Within r2SCAN+rVV10, Zr(NEt2)4 adsorbed on α-cristobalite SiO2(101) with 4.9 single silanols per nm² (molecular adsorbate, areal density 0.61 nm⁻²) (remark: at best metastable, as a reacted form is lower in r2SCAN+rVV10) is found to have a shortest O-H···N hydrogen bond length, from surface H to acceptor N of 1.77 Å, a maximum adsorption-induced Zr–N bond length change of 0.039 Å, a maximum adsorption-induced C–N bond length change of 0.020 Å and a maximum adsorption-induced C–H bond length change of -0.010 Å.